Simulation summary

We ran r2SCAN+rVV10 on a surface Co atom (bonded to 9 Co, and to 2 C of the adsorbate; 0.1 Å above the adsorbate-free surface's top heavy atom; one of 2 alike) beside reacted MgCp2 (split into C5H5Mg (on Co) and C5H5 (on Co)) on clean Co(0001) (θ = 1.19 nm⁻²) (remark: other products may be lower) and found that its shortest bond length Co-Co is 2.44 Å, its longest bond length Co-Co is 2.54 Å, its shortest bond length Co-C (to the adsorbate) is 2.08 Å and its longest bond length Co-C (to the adsorbate) is 2.29 Å.